Simulation summary

formula  functional  remark  0 K thermochemical threshold energy [eV]
gas-phase dissociative ionization e⁻ + Mo(NtBu)H2 → Mo(NtBu)H⁺ + H + 2 e⁻  PBE0-D3(BJ)//ωB97X-D3(BJ)  not checked against measurements  9.16
dipolar dissociation (DD) channel e⁻ + NHBr2 → Br⁻ + [NHBr]⁺ + e⁻ (gas phase)  PBE0-D3(BJ)//ωB97X-D3(BJ)  not checked against measurements; a ground state's spin is unsure  8.44